DFT results

crystal; space group; case; functional; remark; result
wurtzite GaN; P63mc; Sb on N's site, charge +2, spin 1, about C1 symmetry, nucleus: N with 4 Ga at 1.90 to 1.98 Å, 3.25 Å from the atom with the most spin, mean of 2 alike; r2SCAN on HSE06 geometries; the ground state is unsure; "quadrupole coupling eQVzz/h of ¹⁴N 0.54 MHz; net spin on the atom (in its Voronoi cell) 0.097 electrons"
beta-Si₃N₄; -; N vacancy adjacent to Si-site Mg, charge -2, spin 1/2, on the N site with 3 Si at a mean 1.73 Å, about Cs symmetry, nucleus: N with 2 Si at 1.66 Å and 1 Mg at 2.00 Å, 3.05 Å from the atom with the most spin; HSE06 hybrid DFT; the sign means little, as η is near 1; "quadrupole coupling eQVzz/h of ¹⁴N -1.56 MHz; field-gradient asymmetry η 0.97"
AlN; -; N self-interstitial, charge 0, spin 1/2, about Cs symmetry, nucleus: N with 1 N at 1.36 Å and 3 Al at 1.84 to 2.23 Å, part of the defect, 1.36 Å from the atom with the most spin; r2SCAN on HSE06 geometries; -; "quadrupole coupling eQVzz/h of ¹⁴N -4.20 MHz; net spin on the atom (in its Voronoi cell) 0.215 electrons"
Si2N2O; Cmc21; vacancy of Si next to interstitial H, charge -2, spin 1/2, about C1 symmetry, nucleus: N with 2 Si at 1.62 to 1.63 Å, 3.09 Å from the atom with the most spin; r2SCAN on HSE06 geometries; -; "quadrupole coupling eQVzz/h of ¹⁴N -1.13 MHz; net spin on the atom (in its Voronoi cell) 0.059 electrons"
3C-SiC; -; N interstitial defect, 3C polytype, charge +2, spin 1/2, about C2v symmetry, nucleus: N with 1 C at 1.26 Å and 2 Si at 1.85 Å, part of the defect and with the most spin; r2SCAN on HSE06 geometries; -; "quadrupole coupling eQVzz/h of ¹⁴N 1.88 MHz; net spin on the atom (in its Voronoi cell) 0.474 electrons"
BN; F-43m; interstitial N, charge 0, spin 1/2, about D2 symmetry, nucleus: N with 4 B at 1.53 to 1.58 Å, 2.24 Å from the atom with the most spin, mean of 4 alike; r2SCAN on HSE06 geometries; -; "quadrupole coupling eQVzz/h of ¹⁴N -0.61 MHz; net spin on the atom (in its Voronoi cell) 0.038 electrons"
baddeleyite-type HfO₂; -; O-site N adjacent to O-site N, charge +1, spin 1/2, on the O site with 3 Hf at a mean 2.08 Å and the O site with 3 Hf at a mean 2.08 Å, about C1 symmetry, nucleus: N with 1 N at 1.36 Å and 3 Hf at 2.19 to 2.20 Å, part of the defect, 1.36 Å from the atom with the most spin; DD-PBE0 on HSE06 geometries; the sign means little, as η is near 1; quadrupole coupling eQVzz/h of ¹⁴N 3.63 MHz